First-principles data

gas-phase electron-impact dissociative ionization B(SH) + e⁻ → B⁺ + SH + 2e⁻
functional: PBE0-D3(BJ)//ωB97X-D3(BJ)
remark: not checked against measurements
thermodynamic threshold (T = 0 K): 12.76 eV

Os (P6_3/mmc), hafnium on an osmium site at an I2-type (0001) stacking fault
functional: PBEsol on r2SCAN geometries
remark: not checked against measurements
segregation energy at the site closest to the fault plane (negative = bound): -0.620 eV

gas-phase reaction e + PH2(NCO) → NCO⁺ + PH2 + 2e
functional: r2SCAN-D4//ωB97X-D3(BJ)
remark: not checked against measurements
thermodynamic threshold (T = 0 K): 15.12 eV

Ge(100)-(2×1)-H phase with all dimers doubly occupied as H–Ge–Ge–H, band of the Ge-H stretch of GeH bonded to three Ge (one mode per cell) at the reacting site before the step Ge-H* + HfCl4 → Ge-Cl* + HfHCl3, A_cell = 1.3 nm²
functional: PBEsol
mean length of the bonds involved in the stretch: 1.549 Å

low-density a-InGaZnO4 (ρ = 5.53 g/cm³), Ga atom (bonded to 4 O at 1.81 to 1.95 Å), quenched, defect-free, sample ID 2
functional: r2SCAN
remark: such values missed their lab check; a learned potential made the glass
⁷¹Ga QCC (C_Q): 18.4 MHz
asymmetry parameter η of the electric field gradient tensor: 0.52

non-crystalline Si3N4 with 4.3 surface NH2 and 4.3 surface NH per square nanometer, reaction Ru(tmm)(CO)3 → Ru(tmm)(CO)2* + CO (Ru(tmm)(CO)3 = tricarbonyl(trimethylenemethane)ruthenium) at a full inhibitor layer of pivalic acid (bound by tBuCOOH + NH2* → C5H9O2* + NH3; 3.4 per nm²), 1.16 nm² supercell, gas pressure 10 Pa
functional: transition-state theory on r2SCAN+rVV10
remark: not checked against measurements; from a constrained structure, not a true saddle; its edge-sharing tetrahedra may be unusually reactive; one patch of a glass that a learned potential made; the slab has a lower form; with estimated vibrations
log10(ν / s⁻¹) of the reaction out of the adsorbed state at 250 °C: 13.5

CH2CC* → CHCC* + H* on the Al-terminated Al3Ta(110) surface
functional: rev-vdW-DF2
remark: not checked against measurements
reaction energy relative to isolated adsorbed species, without coadsorbate interactions: -0.10 eV

α-Al2O3 (R-3c), antimony on the aluminum site (Sb(Al)), charge -3, spin 1/2, about C1 symmetry, nucleus: Al with 6 O at 1.86 to 2.06 Å, 2.75 Å from the atom with the most spin
functional: r2SCAN on HSE06 geometries
remark: this charge is never the stable one
²⁷Al quadrupolar coupling constant: 4.20 MHz
net spin within the atom's Voronoi cell: 0.095 electrons

amorphous SiO2 surface with an OH density of 4.1 nm⁻², reaction O-H* + Mo(PhEt)2 → O-Mo(PhEt)(PhEt·H)* (Mo(PhEt)2 = bis(ethylbenzene)molybdenum), slab cell with a surface area of 1.45 nm²
functional: rev-vdW-DF2//r2SCAN+rVV10
remark: r2SCAN+rVV10 missed its lab check on barriers; a lower path may exist; an approximate top, which may be no true saddle; one patch of a glass that a learned potential made; the slab has a lower form
reaction barrier from the adsorbed state: 1.02 eV
ΔETS (vs. separated reactants): -0.05 eV

gas-phase reaction TiEt → Ti + Et
functional: PBE0-D3(BJ)
remark: a ground state's spin is unsure
BDE at 298 K: 217.7 kJ mol⁻¹
entropy of reaction, ΔS_rxn (T = 298 K, P = 1 bar): 126 J/(mol K)

polar orthorhombic (Pca21) ZrO2 with Ti on 6.25% of the cation sites, (001)-oriented film at +2% biaxial strain, single Zr30Ti2O64 special quasirandom structure, lowest unconstrained polarization-switching path found for 32 formula units
functional: PBEsol
remark: not checked against measurements; the path passes a structure below both polar states; its saddle is one of uniform reversal
polarization switching barrier: 3.8 meV per formula unit

Si(100)-(2×1)-H phase with all dimers doubly occupied as H–Si–Si–H, band of the umbrella of CH3 bonded to Si (3 modes per cell) at the reacting site after the step Si-H* + SiMe3Cl → Si-SiMe3* + HCl, A_cell = 1.2 nm²
functional: r2SCAN+rVV10
remark: the product may have lower forms
intensity-weighted mean harmonic frequency: 1255 cm^-1
harmonic freq. (deuterated, H → D): 993 cm^-1

an extra F atom in amorphous TiSi, mean over cells
functional: r2SCAN on a learned potential's geometries
remark: a learned potential made the glass; too high, as those sites weren't relaxed in DFT
median energy of its other sites above the most stable: 1.63 eV

Cl at the Σ5 (310)[001] symmetric tilt grain boundary in bcc Mo, one solute atom per 0.78 nm²
functional: RPBE
remark: only its sign in r2SCAN was checked against measurements
ΔW_sep per solute atom (Rice-Wang), solute at the most stable site of either fracture surface, negative for embrittlement: -4.72 eV

bare Ru(0001) surface, reaction benzaldehyde → C7H5O* + H* (by C-H scission), 1.01 nm² supercell, gas pressure 10 Pa
functional: transition-state theory on rev-vdW-DF2//r2SCAN+rVV10
remark: this method missed its lab check on sticking probabilities
Arrhenius activation energy of the surface reaction starting from the adsorbed state at 250 °C: 0.37 eV
log10 of the rate constant from the adsorbed state in s⁻¹ at 250 °C: 9.5
log10 of the reverse rate constant in s⁻¹ at 250 °C: 8.0
log10 of the reactive uptake coefficient at 250 °C: 0.0

IrSi (Pnma), suspended 0.42 nm diameter [001]-oriented nanowire, 6 atoms/cell, cell formula Ir3Si3, 300 K, I ∥ wire axis
functional: r2SCAN
remark: not checked against measurements; partly reconstructed from the ideal cut; magnetic here, unlike the bulk, perhaps spuriously; gapped, so only thermal carriers conduct and the value is very unsure
ballistic conductance Gb: 0.0032 G₀
ballistic Landauer conductance per cross-sectional area G/A: 0.0018 ×10¹⁵ S/m²
ratio of ballistic conductance per cross-sectional area to that of the bulk: 0.0057
σ/σ_bulk (same constant τ): 0.0022

V_O with added N near the a-Al2O3/a-InGaZnO4 interface, d_int = 0.4 Å (in a-Al2O3, from interface #2)
functional: r2SCAN
remark: one site in one model; includes a wider rearrangement of the stack; an unsure charge correction; the same calculation in HSE06 missed its lab check
(+4/+2) charge transition level above the VBM of amorphous InGaZnO4: 0.90 eV

O–Rh pair (neutral atoms, isolated), collision treated classically, repulsive wall only, lowest state found, as a function of relative translational energy
functional: scalar-relativistic ωB97M-V
remark: not checked against measurements
momentum-transfer cross section at 100 eV: 2.51 Å²
momentum-transfer cross section at 300 eV: 1.56 Å²
momentum-transfer cross section at 1000 eV: 0.816 Å²
momentum-transfer cross section at 3000 eV: 0.373 Å²

gaseous Zr(NHMe)4, name: tetrakis(methylamido)zirconium
functional: ωB97M-V without VV10//ωB97X-D3(BJ)
μ_tot: 0.50 D

the gas-phase dissociation HfF(NH3) → HfF + NH3
functional: r2SCAN-D4//ωB97X-D3(BJ)
remark: not checked against measurements
0 K bond dissociation energy: 0.99 eV

amorphous In-Zn oxide (In:Zn = 1:2), Zn atom (bonded to 4 O; 2.51 Å from the defect) at an O vacancy holding two H (charge +2; as one H on metal and a hydroxyl; the missing O was bonded to 2 In and 2 Zn; nearest metals Zn at 1.9 Å, In at 2.0 Å, In at 2.3 Å, Zn at 3.0 Å and Zn at 3.5 Å)
functional: r2SCAN
remark: such values missed their lab check; a learned potential made the glass
⁶⁷Zn quadrupolar coupling constant C_Q: -22.5 MHz
asymmetry parameter η of the electric field gradient tensor: 0.41

the reaction star-C4* → CCC* + C* on Si-terminated PtSi(011) (axes b < a < c), star-C4: three bare carbon atoms around a fourth
functional: optB88-vdW//rev-vdW-DF2
remark: the same calculation in rev-vdW-DF2 missed its lab check; the surface itself rearranges
forward activation barrier from the adsorbed reactant: 0.61 eV

amorphous In-Ga-Zn oxide (In:Ga:Zn = 4:2:3), Zn atom (bonded to 4 O; 2.00 Å from the defect) at an O vacancy (charge +2; the missing O was bonded to 2 In, 1 Ga and 1 Zn; nearest metals Zn at 2.0 Å, In at 2.2 Å, Ga at 2.3 Å, In at 2.6 Å and Zn at 3.1 Å)
functional: r2SCAN
remark: such values missed their lab check; a learned potential made the glass
⁶⁷Zn quadrupolar coupling constant C_Q: 18.4 MHz
asymmetry parameter η of the electric field gradient tensor: 0.37

perovskite-phase SrTiO3 with 1 scandium and 1 niobium co-substituted for titanium in every 8 formula units, lowest-energy configuration found, zero stress, space group P1, pseudocubic axes with a ≤ b ≤ c
functional: PBEsol on r2SCAN+rVV10 geometries
remark: this method missed its lab check; functionals give different space groups
ε∞ along a: 5.68
b-axis optical permittivity: 5.87
electronic (ion-clamped) permittivity along c: 5.86